Compound  Symmetry  Case  Functional  Result  experiment
Hf2Sn2S7Se  Cm  +1% uniaxial strain along [001]  r2SCAN meta-GGA  lattice constant a 12.83 Å; lattice constant b 7.358 Å; lattice constant c 7.433 Å; density 5.183 g/cm³; mean distance to the nearest neighbour 2.558 Å; shortest distance from S to its first shell of neighbours 2.514 Å  -
BaC2  R-3m  -  r2SCAN meta-GGA  formation energy -0.07 eV per atom  BaC2 (I4/mmm): formation enthalpy = -18 kcal/mol (298 K)